First-principles data

At the PBE+D3(BJ) level, Ga-site Pb (site 2 of 2) in ordered In0.5Ga0.5Se (P3m1) (1 in 8) (remark: doubtful: the moment doesn't fit the electron count, so bands are partly filled on this k-mesh) shows a net spin moment of the cell of 0.556 μB and a largest spin moment on one atom of 0.077 μB.
At the PBE level, a neutral Cd antisite on the Te site (next to 1 Cd and 3 Zn) in ordered Cd0.5Zn0.5Te (R3m) (28-atom cell) (remark: doubtful) shows a net spin moment of the cell of 0.500 μB and a largest spin moment on one atom of 0.030 μB.
According to PBE, O-site P (4-fold site) in HInO2 (Pmn2_1) (1 in 16) has a net spin moment of the cell of 1 μB and a largest spin moment on one atom of 0.231 μB.
According to PBE+D3, Hg substituting for Na in NaLi3H4 (Pm-3m) (1 in 8) has a net spin moment of the cell of 1 μB and a largest spin moment on one atom of 0.239 μB.
At the r2SCAN level, a neutral O vacancy (next to 1 Al and 1 Ta) in Ba2AlTaO6 (P4/mmm) (40-atom cell) (remark: doubtful: the moment doesn't fit the electron count, so bands are partly filled on this k-mesh) shows a net spin moment of the cell of 1.109 μB and a largest spin moment on one atom of 0.067 μB.
According to r2SCAN, a neutral Sc monovacancy (site 2 of 2) in LaGaSc2O6 (R3) (40-atom cell) has a net spin moment of the cell of 3 μB and a largest spin moment on one atom of 0.372 μB.
According to PBE, O-site N (site 3 of 5) in TaNbO5 (Pm) (5% N) has a net spin moment of the cell of 1 μB and a largest spin moment on one atom of 0.730 μB.
At the LDA level, a neutral Bi monovacancy (site 2 of 2) in kochkarite (PbBi4Te7) (36-atom cell) (remark: doubtful: the moment doesn't fit the electron count, so bands are partly filled on this k-mesh) shows a net spin moment of the cell of 1.17 μB and a largest spin moment on one atom of 0.158 μB.
According to PW91, a neutral Br monovacancy in ordered KBr0.5Cl0.5 (P4/mmm) (32-atom cell) has a net spin moment of the cell of 0.998 μB and a largest spin moment on one atom of 0.010 μB.
According to r2SCAN, a neutral Ti monovacancy in O3-NaTiO2 (28-atom cell) (remark: doubtful) has a net spin moment of the cell of 3.001 μB.
According to optB88-vdW, Si-site In (site 3 of 3) in TiSiC2 (P3m1) (16.7% In) (remark: doubtful) has a net spin moment of the cell of 0.306 μB and a largest spin moment on one atom of 0.195 μB.
At the mBJ level, Si-site Bi (site 2 of 2) in ordered Ge0.5Si2.5N4 (I-4) (1 in 20) shows a net spin moment of the cell of 1 μB and a largest spin moment on one atom of 0.172 μB.
According to PBEsol, Se substituting for Cl in Ba2PCl (R-3m) (1 in 7) has a net spin moment of the cell of 0.998 μB and a largest spin moment on one atom of 0.055 μB.
At the PBE+D3(BJ) level, a neutral Mo vacancy in WMoSSe3 (P3m1) (24-atom cell) (remark: doubtful) shows a net spin moment of the cell of 0.374 μB and a largest spin moment on one atom of 0.078 μB.
At the LDA level, a neutral I vacancy in Ca3PI3 (Pm-3m) (28-atom cell) (remark: doubtful) shows a net spin moment of the cell of 0.000 μB and a largest spin moment on one atom of 0.000 μB.
At the PBE+D3 level, Pb substituting for Bi (3-fold site) in BiSbS3 (Cm) (1 in 6) (remark: doubtful) shows a net spin moment of the cell of 0.002 μB and a largest spin moment on one atom of 0.000 μB.
At the r2SCAN level, O-site F (next to 3 Gd and 1 La) in LaGdO2S (P3m1) (16.7% F) (remark: doubtful) shows a net spin moment of the cell of 20.36 μB and a largest spin moment on one atom of 6.686 μB.
At the TPSS level, Bi substituting for Nb (site 1 of 2) in TaNbN2 (P-6m2) (1 in 12) (remark: doubtful) shows a net spin moment of the cell of 0.195 μB and a largest spin moment on one atom of 0.038 μB.
At the r2SCAN+rVV10 level, a neutral Fe vacancy in rhombohedral BiFeO3 (R3c) (40-atom cell) shows a net spin moment of the cell of 2 μB and a largest spin moment on one atom of 3.766 μB.
According to PBE, Ge-site Ga (4-fold site) in ordered Sn0.5Ge2.5N4 (R-3m) (10% Ga) has a net spin moment of the cell of 0.998 μB and a largest spin moment on one atom of 0.086 μB.
At the PBEsol level, a neutral Ge-on-Te antisite (site 3 of 4) in Sn4GeSeTe4 (Cm) (30-atom cell) (remark: doubtful) shows a net spin moment of the cell of 0.206 μB and a largest spin moment on one atom of 0.021 μB.
According to r2SCAN+D3(BJ), Ga-site C in 2H beta-gallium selenide (1 in 16) (remark: doubtful: the moment doesn't fit the electron count, so bands are partly filled on this k-mesh) has a net spin moment of the cell of 0.556 μB and a largest spin moment on one atom of 0.118 μB.
According to PBEsol+D3(BJ), Ga-site Zn in Ga2S2Te (I4_1md) (25% Zn) (remark: doubtful: the moment doesn't fit the electron count, so bands are partly filled on this k-mesh) has a net spin moment of the cell of 0.808 μB and a largest spin moment on one atom of 0.374 μB.
At the PBEsol level, F-site O in matlockite-type SrFCl (12.5% O) shows a net spin moment of the cell of 1 μB and a largest spin moment on one atom of 0.428 μB.
According to PBEsol, a neutral S antisite on the As site in a sheet of AsSbSTe2 (under +1.5% of biaxial strain in its plane, 35-atom cell) (remark: doubtful) has a net spin moment of the cell of 0.332 μB and a largest spin moment on one atom of 0.048 μB.
According to PBE+U, O-site N (site 4 of 5) in ordered Mg0.2Zn0.8O (R3m) (20% N) has a net spin moment of the cell of 0.976 μB and a largest spin moment on one atom of 0.676 μB.
At the HSEsol level, Ge substituting for B in a sheet of BSb (1 in 16) shows a net spin moment of the cell of 1 μB and a largest spin moment on one atom of 0.128 μB.
At the r2SCAN level, a neutral P antisite on the S site in lithium thiophosphate (Li3PS4) (I-42m) (32-atom cell) shows a net spin moment of the cell of 1 μB and a largest spin moment on one atom of 0.279 μB.
According to HSE06, a neutral H interstitial in zincblende Si0.5Ge0.5 (54-atom cell) (remark: doubtful) has a net spin moment of the cell of 1 μB.
According to LDA, Mo-site Sb in ordered W0.5Mo0.5S2 (P-6m2) (under +2% of biaxial strain in the (0001) plane, 1 in 4) (remark: doubtful) has a net spin moment of the cell of 0.400 μB and a largest spin moment on one atom of 0.075 μB.
At the r2SCAN level, Ga-site Pb in ordered Al0.5Ga0.5N (P3m1) (1 in 9) shows a net spin moment of the cell of 0.999 μB and a largest spin moment on one atom of 0.205 μB.
According to r2SCAN, a neutral Zr vacancy (site 1 of 2) in Ba4Zr3SnO12 (P4/mmm) (40-atom cell) has a net spin moment of the cell of 4 μB and a largest spin moment on one atom of 0.509 μB.